Within DFT (PBEsol), As2Ba4CdSb2Zn [Cm] is found to have a ΔH_f of -0.91 eV/atom.
ZrRh6Ge4 [P-6m2] was studied in hybrid DFT (HSE06), where its ΔH_f equals -0.86 eV/atom.
Mg2Zn3S4O [C2] was studied in MACE-MPA-0+D3(BJ) (machine-learned potential), where its ΔH_f equals -1.29 eV/atom.
Within PET-OMat-S (machine-learned potential), Co2Ga5La [Immm] is found to have a ΔH_f of -0.43 eV/atom.
Within DFT (PBEsol), CaCu3PdZn2 [Fmm2] is found to have a ΔH_f of -0.25 eV/atom.
Within PET-OMat-S (machine-learned potential), Sb3AsAg4Se8 [R-3m] is found to have a ΔH_f of -0.15 eV/atom.
Al3CoCuRh [Amm2] was studied in DFT (r2SCAN), where its ΔH_f equals -0.62 eV/atom.
zinc silicate-V [Imma] was studied in hybrid DFT (HSE06), where its ΔH_f equals -2.06 eV/atom. Experimentally, Zn2SiO4 (R-3) has a formation enthalpy of -1636.7 kJ/mol, or -2.4233 eV/atom (298 K).
Sc3Se2Si [C2/c] was studied in r²SCAN+SOC (remark: doubtful: it includes the strain energy of another functional's geometry), where its ΔH_f equals -1.56 eV/atom.
Hf2TiSe6 [P-31m] was studied in rVV10, where its ΔH_f equals -1.20 eV/atom.
Within PET-OMAD-S (machine-learned potential), Ir2La3PtSn3 [P-62m] is found to have a ΔH_f of -0.92 eV/atom.
LaScH2I4 [C2/m] was studied in TPSS (remark: doubtful: it includes the strain energy of another functional's geometry), where its ΔH_f equals -1.24 eV/atom.
Ge2Ta2TiZr [Cmcm] was studied in PET-OMat-S (machine-learned potential), where its ΔH_f equals -0.54 eV/atom.
Hf2WAlGa2 [C2/m] was studied in DFT (PBEsol), where its ΔH_f equals -0.37 eV/atom.
Within r²SCAN+D3(BJ), Hf2S9SeSn3 [Cm] is found to have a ΔH_f of -1.06 eV/atom.
HfSbTi2 [Cmcm] was studied in DFT (r2SCAN), where its ΔH_f equals -0.46 eV/atom.
Within r²SCAN-L, BiPt2Sn [P-6m2] (remark: doubtful: it includes the strain energy of another functional's geometry) is found to have a ΔH_f of -0.38 eV/atom.
Ge2Hf3SiTi3 [P-62m] was studied in optB86b-vdW (remark: doubtful: it includes the strain energy of another functional's geometry), where its ΔH_f equals -0.75 eV/atom.
Within hybrid DFT (HSE06), Au3In5Sn [Imm2] (remark: doubtful: it includes the strain energy of another functional's geometry) is found to have a ΔH_f of -0.24 eV/atom.
BiF6Mo [R-3] was studied in hybrid DFT (HSE06) (remark: doubtful: it includes the strain energy of another functional's geometry), where its ΔH_f equals -2.47 eV/atom.
Be4CdTe8Zn3 [P3m1] was studied in DFT (PBEsol), where its ΔH_f equals -0.32 eV/atom.
B4HfTi [I-4m2] was studied in DFT (r2SCAN), where its ΔH_f equals -1.03 eV/atom.
S2Se6TaW3 [P-6m2] was studied in HSE06+D3(BJ), where its ΔH_f equals -0.78 eV/atom.
Cr4Nb9Ta3 [Pm-3m] was studied in DFT (PBEsol), where its ΔH_f equals 0.10 eV/atom.
Ni2PtSi4 [R-3m] was studied in hybrid DFT (HSE06) (remark: doubtful: it includes the strain energy of another functional's geometry), where its ΔH_f equals -0.52 eV/atom.
Within DFT (r2SCAN), GaMgSc [Pnma] is found to have a ΔH_f of -0.47 eV/atom.
Within optB88-vdW, Ba2O5W [Pnma] (remark: doubtful: it includes the strain energy of another functional's geometry) is found to have a ΔH_f of -3.14 eV/atom.
ClCoF [P21/m] was studied in hybrid DFT (HSE06) (remark: doubtful: it includes the strain energy of another functional's geometry), where its ΔH_f equals -1.89 eV/atom.
Within hybrid DFT (HSE06), CoFeNi2 [P-3m1] (remark: doubtful: it includes the strain energy of another functional's geometry) is found to have a ΔH_f of 0.02 eV/atom.
Within DFT (r2SCAN), FeSb3Se4Y8 [R-3m] is found to have a ΔH_f of -1.43 eV/atom.
AgGe4Pd3Pt8 [Cm] was studied in PET-OMAD-S (machine-learned potential), where its ΔH_f equals -0.35 eV/atom.
Within MACE-MPA-0 (machine-learned potential), CoSe [R-3m] (remark: doubtful: it includes the strain energy of another functional's geometry) is found to have a ΔH_f of -0.25 eV/atom. In experiments on CoSe (P63/mmc), the formation enthalpy is -14.6 kcal/mol (298 K).